{"formula": "rhombohedral InScO3", "sg": "R32", "case": "shear strain of +1.5% between the [1-100] and [0001] directions", "xc": "PBEsol", "theoretical energy gap [eV]": 2.8}
{"formula": "Sc2AlN3", "sg": "P-3m1", "xc": "PBEsol", "B0 [GPa]": 225}
{"formula": "tetragonal Ga2S2Te", "sg": "I41md", "xc": "r2SCAN+D3(BJ)", "volume [Å^3/atom]": 25}
{"formula": "monoclinic TaNbO5", "sg": "Pm", "case": "under an applied pressure of 4 GPa", "xc": "LAK", "theoretical Eg^dir [eV]": 3.384}
{"formula": "tetragonal TlReS4", "sg": "I41/amd", "case": "under an applied pressure of 1 GPa", "xc": "PBE", "volume [Å^3/atom]": 30}
{"formula": "monoclinic ordered ReS0.25Se1.25Te0.5", "sg": "Pm", "xc": "PBE+D3(BJ)", "volume [Å^3/atom]": 21}
{"formula": "monoclinic Nb3Mo5", "sg": "C2/m", "xc": "PET-MAD-S 1.6 (machine-learned potential)", "softest optical mode frequency at q = 0 (negative if unstable) [cm^-1]": 117.9}
{"formula": "hexagonal tantalum carbide (TaC)", "sg": "P63/mmc", "xc": "PBE", "DOS within ~0.2 eV of EF [states/eV per atom]": 0.413, "mean carrier speed at the Fermi energy [10⁵ m/s]": 6.363}
{"formula": "hexagonal ScMoC2", "sg": "P63/mmc", "case": "constrained to the ScCrC2 lattice", "xc": "BLYP", "DOS within ~0.2 eV of EF [states/eV per atom]": 0.453}
{"formula": "tetragonal BeGeP2", "sg": "I-42d", "case": "uniaxial strain ε = -1.5% along [001]", "xc": "PBEsol", "volume [Å^3/atom]": 17}
{"formula": "Mn2SbAs", "sg": "P-6m2", "xc": "PBEsol", "DOS within ~0.2 eV of EF [states/eV per atom]": 0.652, "mean carrier speed at the Fermi energy [10⁵ m/s]": 3.151, "spin polarization near the Fermi level [%]": -23.75, "largest local magnetic moment (spin contribution) [μB]": 2.684}
{"formula": "rhombohedral ordered RuGe0.25Si0.75", "sg": "R3", "case": "biaxially strained by +4.5% in the (11-20) plane, cell otherwise fixed", "xc": "PBE", "E(ε) − E(0) [meV atom⁻¹]": 68.76, "average in-plane normal stress (+ tensile, − compressive) [GPa]": 16.13}